| Compound | Space group | System | Method | Remark | Result |
|---|---|---|---|---|---|
| a-InGaO (In:Ga = 3:1) | - | O atom (bonded to 2 In and 2 Ga at 1.90 to 2.33 Å), quenched sample no. 5, free of defects | LAK on r2SCAN geometries | such values missed their lab check; a learned potential made the glass | nuclear quadrupole coupling constant C_Q of ¹⁷O -2.40 MHz |
| AlIn3As4 | P-43m, No. 215 | iridium incorporated on the indium sublattice, ordered alloy | r2SCAN+rVV10 | the spin is unsure | number of unpaired electrons in the +2 charge state 0.0; number of unpaired electrons in the +1 charge state 1; μ_Ir in the PAW sphere at defect charge state q = +1 0.41 μB |
| Al(hfac)(CH3)2 adsorbed on Al/Cu-terminated η2-CuAl(001) (axes b < c < a) | - | hfac: hexafluoroacetylacetonate | r2SCAN+rVV10//rev-vdW-DF2 | the same calculation in rev-vdW-DF2 missed its lab check on binding energies | harmonic free energy of adsorption at 10 Pa and 200 °C -1.47 eV; harmonic free energy of adsorption at 10 Pa and 300 °C -1.13 eV; harmonic free energy of adsorption at 10 Pa and 400 °C -0.81 eV |
| SiO2(101) (α-cristobalite, 4.9 single silanols/nm²) | - | band of the C-H stretch of CH bonded to two O (one mode per cell) at the reacting site after the step O-Ru(C5H5)* + HCOOH → O-Ru(O2CH)* + CpH (earlier: RuCp2 binds at O-H and loses Cp as CpH), in-plane cell area of 1.6 nm² | rev-vdW-DF2 | not checked against measurements; the product may have lower forms | absolute IR intensity A per cell (E-field perpendicular to the surface) 3.8 km/mol |
| wurtzite ZnO(10-10) bearing 11.9 F per nm² after fluorination | - | N atom (bonded to 2 C and Si, and to Zn of the surface) of intact adsorbed SiMe3(NMe2), surface coverage 0.75 nm⁻² | HSE06 ΔSCF on r2SCAN+rVV10 geometries | its lab check passed, but had no case like this; the surface is metastable, as it has a lower form; a bond of the surface opens | N 1s BE (vs. E_vac of the adsorbate-free surface, one-point calibration to experiment) 406.24 eV |
| gold (Au) | Fm-3m, No. 225 | freestanding 5 nm thick membrane with (111) surface orientation, made, 21-monolayer film, J ∥ [10-1], 300 K | DFT-r2SCAN | not checked against measurements | width-normalised ballistic conductance for a chemical potential shift of -0.2 eV 56.1 G₀/nm; width-normalised ballistic conductance for a chemical potential shift of -0.1 eV 56.8 G₀/nm; width-normalised ballistic conductance for a chemical potential shift of +0.1 eV 58.1 G₀/nm; width-normalised ballistic conductance for a chemical potential shift of +0.2 eV 58.6 G₀/nm |
| tantalum diboride (TaB2) | P6/mmm, No. 191 | indium diffusion via vacancies, substitutional on the Ta site, paired with V_Ta | DFT-r2SCAN | not checked against measurements; the ideal crystal is unstable in this method; activation energies built on it missed their lab check | activation energy for migration within the (001) plane 5.75 eV; E_m (3D), upper bound 8.04 eV; E_saddle,max (solute hops) − E_min (solute–vacancy pair) 0.81 eV |
| dimolybdenum carbide (Mo2C) | Pbcn, No. 60 | Rh impurity, chemical-potential range limited by precipitation of the pure elements or by vacancies forming spontaneously, without other compounds as competing phases | RPBE on r2SCAN geometries | the same calculation in r2SCAN missed its lab check | Mo-rich equilibrium activation enthalpy of diffusion via V_Mo, with its most stable site as the zero of energy 4.78 eV; activation energy for Mo-vacancy-mediated diffusion at equilibrium under C-rich conditions, referenced to the most stable site 4.51 eV |